Calculated properties

Zn grain-boundary diffusion in the (20-21)[1-210] symmetric tilt GB of HCP Ru by r²SCAN (remark: this method missed its lab check) → solute segregation energy from the preferred site in bulk ruthenium (negative for binding) -0.75 eV
Cu diffusion along the coincidence interface of Ru(0001) with Si-terminated 3C-SiC(111), surface cell ratio 4:3, misorientation 30°, ε1 = 1.4% and ε2 = 1.4% in SiC by PBEsol (remark: the same calculation in r2SCAN missed its lab check; an idealized interface; metastable, as the host can rebuild around the defect) → solute segregation energy from the preferred site in bulk ruthenium (negative for binding) -0.78 eV